First-principles data

When Cu₄BaAs₂ (Cmmm, no. 65) (+2.4% biaxial strain in (100), no Poisson relaxation) is calculated with r2SCAN+SOC, the DOS near EF (about ±0.2 eV) is 0.361 states/eV per atom.
We ran r2SCAN+SOC on Au2Cu2SnSb (I4mm) (-2% biaxial strain in the (001) plane) and found that its DOS near EF (about ±0.2 eV) is 0.311 states/eV per atom.
We ran r2SCAN-L on SnGe₃C₂ (P3m1, no. 156) and found that its DOS near EF (about ±0.2 eV) is 0.117 states/eV per atom.
When AlSc₃C (P6₃/mmc, no. 194) (in the Sc₃AlO lattice) is calculated with r2SCAN+rVV10, the DOS near EF (about ±0.2 eV) is 0.333 states/eV per atom.
We ran WC on AuY₂Ge (Amm2, no. 38) and found that its DOS near EF (about ±0.2 eV) is 0.490 states/eV per atom and its mean magnitude of the group velocity on the Fermi surface is 3.436 10⁵ m/s.
We ran r2SCAN+SOC on MoNb₄Ta (Cmmm, no. 65) (+1% axial strain in the [100] direction) and found that its DOS near EF (about ±0.2 eV) is 1.173 states/eV per atom.
We ran vdW-DF3-opt2 on SnTi₂ (P6₃/mmc, no. 194) (remark: doubtful: the average over energy may be far from the value at the Fermi level itself, and can even change the other way) and found that its DOS near EF (about ±0.2 eV) is 0.621 states/eV per atom.
When Mg2PtPd (I4/mmm) is calculated with SCAN+rVV10, the DOS near EF (about ±0.2 eV) is 0.210 states/eV per atom and the mean magnitude of the group velocity on the Fermi surface is 10.80 10⁵ m/s.
When Ir₂CaBaGe₆ (Amm2, no. 38) (at 12 GPa) is calculated with SG4, the DOS near EF (about ±0.2 eV) is 0.340 states/eV per atom.
We ran LDA on Ru₃Si₂ (P-3m1, no. 164) and found that its DOS near EF (about ±0.2 eV) is 1.011 states/eV per atom.
We ran r2SCAN-L on Al₂CuV (P4/mmm, no. 123) and found that its DOS near EF (about ±0.2 eV) is 0.383 states/eV per atom and its mean magnitude of the group velocity on the Fermi surface is 3.908 10⁵ m/s.
When Ga₂InPd₂Sc (P-3m1, no. 164) is calculated with r2SCAN+D3(BJ), the DOS near EF (about ±0.2 eV) is 0.464 states/eV per atom.